Calculated properties

fluorinated anatase TiO2(101) at an F density of 10.3 per nm², reaction Ti(acac)3* + F* → Ti vacancy + TiF(acac)3(g) at a top Ti atom (originally bonded to 4 O and 2 F), surface area of 1.16 nm² per cell by RPBE//r2SCAN+rVV10 (remark: not checked against measurements; a state may be metastable; crowded by its periodic images) => desorption energy of the etch product -0.80 eV
Si(100)-(2×1), with one NH2 and one H on each dimer, and every NH2 on the same side of the row, inhibitor layer of aniline (bound by aniline → C6H6N* + H*, opening a bond of the surface), 1.18 nm² cell by ωB97M-V//r2SCAN+rVV10 (remark: r2SCAN+rVV10 missed its lab check on layers' densities and losses; this layer may not form) => saturation coverage (until sites run out or further molecules gain over 0.5 eV less than the first) 2.5 molecules per nm²
hydroxylated bixbyite In2O3 (111) surface, bridging OH density 3.4 nm⁻², following replacement of 3.4 OH nm⁻² by Br, removal of one surface atom as InBr3(g), surface area of 1.78 nm² per cell by r2SCAN+rVV10 (remark: not checked against measurements; an upper bound) => removal energy (at the easiest site found, with any ligands taken from the surface) 5.94 eV
the gas-phase dissociation SbO2F → SbOF + O by PBE0-D3(BJ)//ωB97X-D3(BJ) (remark: not checked against measurements) => bond dissociation energy at 0 K 1.99 eV
glassy HfO2, one He atom, passing through a ring of 3 Hf and 3 O at one periodic cell's bottleneck, centred 1.62 Å from the nearest atom of the undisturbed structure, closest contact 1.94 Å between He of the gas and O of the glass by rev-vdW-DF2 on r2SCAN+rVV10 geometries (remark: not checked against measurements; a learned potential made the glass) => barrier to permeation (highest point of the easiest path through the glass, relative to the free gas) 2.25 eV, barrier to diffusion (highest point of the easiest path through the glass, relative to the lowest site) 1.57 eV
the reaction SiHCl2* → SiCl2* + H* on Si-terminated TaSi2(10-12) by r2SCAN+rVV10//rev-vdW-DF2 (remark: not checked against measurements) => reaction energy (each species adsorbed separately) -0.12 eV
V-doped m-Hf0.5Zr0.5O2 (space group P21/c), 12.5% V and 3.12% charge-compensating vacancies on the cation sites, zero stress, one Zr14Hf13V4O64 special quasirandom structure (SQS) by LDA (remark: not checked against measurements) => energy relative to the polar Pca21 phase -56.0 meV per formula unit
B2H6 adsorbate on a clean TiSi2(001) substrate (C54 phase), adsorbed as the whole molecule, 0.64 per square nanometre by optB88-vdW (remark: the thin slab distorts; the surface is metastable, as it has a lower form; at best metastable, as a reacted form is lower in r2SCAN+rVV10) => shortest bond from adsorbate B to surface Ti 2.40 Å
In on Se's site in free-standing monolayer 2H-MoSe2 by rev-vdW-DF2 (remark: a lower bound, as the guest's own compounds aren't counted; not checked against measurements) => formation energy when neutral (Mo-rich, with In from solid In) 1.79 eV, formation energy when neutral (Se-rich, with In from solid In) 2.72 eV
the reaction SiFI* → SiI* + F* on Si-terminated hexagonal MoSi2(10-11) by harmonic transition-state theory on rev-vdW-DF2 (remark: this method missed its lab check on barriers; the surface itself rearranges) => log10 of the forward rate constant in s⁻¹ (200 °C) 7.2, log10 of the forward rate constant in s⁻¹ (300 °C) 8.1, log10 of the forward rate constant in s⁻¹ (400 °C) 8.7
reaction 2 Ni(PF3)4(g) + 1/2 Si2Cl6(g) + 3/2 H2(g) → Ni2Si(s) + 8 PF3(g) + 3 HCl(g) by rev-vdW-DF2 (remark: this method missed its lab check, putting depositions too far uphill) => electronic reaction energy 4.37 eV, reaction free energy with each gas at 1 bar (200 °C) -1.39 eV, reaction free energy with each gas at 1 bar (300 °C) -2.48 eV, reaction free energy with each gas at 1 bar (400 °C) -3.55 eV
SiHCl* dissociation to SiH* + Cl* at the (110) surface of molybdenum by r2SCAN+rVV10//rev-vdW-DF2 (remark: not checked against measurements) => reaction energy (each species adsorbed separately) -1.03 eV
product adduct in the gas-phase ligand-exchange reaction of MoCl4 with AlH3 to give MoHCl3 and AlH2Cl, triplet multiplicity by ωB97M-V//ωB97X-D3(BJ) (remark: not checked against measurements) => enthalpy at 298 K relative to the separated reactants -171.6 kJ/mol
a 3-layer stack of WS2 in AbA BaB AbA stacking, sites lettered from the bottom, anions in capitals by LDA (remark: not checked against measurements) => spacing between the facing atomic planes of layers 1 and 2 (from the bottom) 2.950 Å, spacing between the facing atomic planes of layers 2 and 3 (from the bottom) 2.950 Å
amorphous indium gallium zinc oxide with an atomic ratio of In:Ga:Zn = 1:1:4, In atom (with a share of the trapped electrons; neighbours O at 2.08, 2.12, 2.17 and 2.17 Å; nearest metal Ga at 2.77 Å; 2.55 Å from the defect) at an O vacancy holding one H (charge -1; as H on metal; the missing O was bonded to 1 In and 2 Zn; nearest metals Zn at 1.9 Å, Zn at 1.9 Å, In at 2.5 Å, Zn at 3.0 Å and Ga at 3.1 Å) by r²SCAN (remark: not checked against measurements; a learned potential made the glass; metals trap two of the electrons, and in HSE06 such forms are almost never as stable as charge +1; includes a lasting rearrangement of the glass; without the cell's charged background, about 0.2 eV higher per unit of positive charge; with the core hole its sign may differ) => initial-state In 1s binding-energy shift (relative to its element's mean in the defect-free film) 0.24 eV, initial-state In 1s binding-energy shift (relative to the same atom without the defect) 0.33 eV
isolated Se⁰–Lu⁰ atom pair, zero of energy at infinitely separated atoms, lowest electronic state obtained by scalar-relativistic LDA (remark: not checked against measurements) => interaction energy (0.8 Å apart) 485.7 eV, interaction energy (0.9 Å apart) 297.6 eV, interaction energy (1 Å apart) 186.1 eV, interaction energy (1.1 Å apart) 117.5 eV, interaction energy (1.2 Å apart) 74.73 eV, interaction energy (1.3 Å apart) 48.01 eV
gas-phase reaction SiMe3(OEt) + NH3 → SiMe3(NH2) + EtOH by r2SCAN-D4//PBE0-D3(BJ) (remark: not checked against measurements) => reaction enthalpy at 298 K 52.8 kJ/mol
AlN, O_i defect, most stable geometry for each charge state by r²SCAN (remark: not checked against measurements) => relaxation volume (charge 0) 9.4 Å³, slope of the formation energy with tensile biaxial strain in the (001) plane (charge 0) -102 meV/%, slope of the formation energy with tensile strain under uniaxial stress along [100] (charge 0, minimum over orientations) -53 meV/%, slope of the formation energy with tensile strain under uniaxial stress along [100] (charge 0, maximum over orientations) -4 meV/%
perovskite SrTiO3 with 1 Zr for Ti in 4 formula units, (110) film at -2% biaxial strain, space group P1 by r2SCAN+rVV10 (remark: not checked against measurements; for one orientation of the dopants) => strain energy relative to the stress-free cell 64.1 meV per formula unit, mean in-plane stress (positive if tensile) -7.2 GPa
GaEt3 adsorbed on bare wurtzite ZnO(10-10), adsorbed as the whole molecule, 0.75 per square nanometre by r2SCAN+rVV10 (remark: not checked against measurements) => adsorption energy (negative if bound) -2.19 eV
a-Al2O3 surface, F surface density 7.2 nm⁻², ligand transfer F* + Hacac → acac* + HF, which hands acac to a top Al atom (originally bonded to 2 O and 2 F), surface area of 1.11 nm² per cell by transition-state theory on r2SCAN+rVV10 (remark: this method missed its lab check on barriers; a higher saddle may lie on the way; one patch of a glass that a learned potential made; the barrier may be largely the molecule's release from another site; the surface is metastable, as it has a lower form) => log10 of the rate of crossing the barrier in s⁻¹ (from the gas at 1 Torr, per free site, 350 °C) 3.1, log10 of the rate constant of crossing the barrier in s⁻¹ (from the adsorbed state, 150 °C) -1.3, log10 of the rate constant of crossing the barrier in s⁻¹ (from the adsorbed state, 250 °C) 1.3, log10 of the rate constant of crossing the barrier in s⁻¹ (from the adsorbed state, 350 °C) 3.1
freestanding (111)-oriented Hf0.5Zr0.5O2 thin film 8 cation layers thick, cut from the ferroelectric orthorhombic Pca2_1 phase, polar axis [001], Hf planes alternating with Zr planes, adsorbed F⁻ (positive face) and F on O sites (negative face), each at a coverage of 1 per 45 Å² by r2SCAN+rVV10 (remark: the same calculation in HSE06 missed its lab check; the k-mesh can miss a band edge) => ionisation energy (from the bulk band edge, polarization's positive face) 7.77 eV, ionisation energy (from the bulk band edge, polarization's negative face) 7.06 eV
perovskite SrTiO3 with 1 Sr replaced by La and 1 Ti by Al in a supercell of 4 formula units, (001) film, -2% biaxial misfit strain, most stable of the configurations tested, P2 phase, pseudocubic frame with a ≤ b, mechanically clamped single domain at 0 K by PBEsol (remark: the same calculation in r2SCAN+rVV10 missed its lab check; for one orientation of the dopants; omits the quantum motion that keeps real SrTiO3 non-polar) => mean static permittivity 84.9, static permittivity normal to the film 92.8, static permittivity along a 60.9, static permittivity along b 101, static permittivity along c 92.8
non-crystalline InGaZnO4, Ga atom (bonded to 4 O; 3.90 Å from the defect) at interstitial H (charge -1; as H on metal; nearest metals In at 1.9 Å, In at 2.0 Å, Zn at 3.3 Å, Zn at 3.3 Å and Ga at 3.3 Å) by HSE06 on r2SCAN geometries (remark: such values missed their lab check; a learned potential made the glass; usually not the lowest form at this charge) => quadrupole coupling C_Q of ⁷¹Ga 27.8 MHz